DFT results

[MACE-MPA-0 (machine-learned potential)] SbGa3NAs3 [No. 6] (remark: doubtful: it relaxed to a cell whose proportions differ from the given one's by over 8%): bulk modulus B0 = 51 GPa
[HISS] MgY2ScN [No. 123]: bulk modulus B0 = 85 GPa
[PBEsol] SrCu4Ag [No. 216]: bulk modulus B0 = 93 GPa
[PBEsol] Nb3Si5As [No. 5]: bulk modulus B0 = 181 GPa
[PBEsol] Mn3Mo [No. 71]: bulk modulus B0 = 249 GPa
[PET-OMAD-S (machine-learned potential)] SrPd2Pt2Ag [No. 44]: bulk modulus B0 = 135 GPa
[PET-OMAD-S (machine-learned potential)] Cs2KInBr2Cl2 [No. 10]: bulk modulus B0 = 16 GPa
[HSE06] Zr3Sc2Zn [No. 123]: bulk modulus B0 = 81 GPa
[PBEsol] Ga3BAsSb2P [No. 6]: bulk modulus B0 = 69 GPa
[PBEsol] CoBiTe [No. 31]: bulk modulus B0 = 99 GPa
[PBEsol] LiPdP [No. 216]: bulk modulus B0 = 104 GPa
[HSE06] MoPt2Ni2 [No. 12]: bulk modulus B0 = 270 GPa